Computed values

According to ωB97X-D3(BJ), gaseous BCl2(hfac) (name: dichloro(hexafluoroacetylacetonato)borane) has a B partial atomic charge (Hirshfeld) of 0.15 e, a minimum Hirshfeld charge on a single Cl atom of -0.15 e, a most positive Hirshfeld charge on a single Cl atom of -0.14 e and a Hirshfeld charge on the hexafluoroacetylacetonato ligand of 0.14 e.